- Al (Fm-3m), substitutional Si impurity (Si_Al): DFT (r2SCAN) local magnetic moment on Si 0 Bohr magnetons, V_rel -2.4 Å^3, shortest silicon-aluminum distance 2.81 Å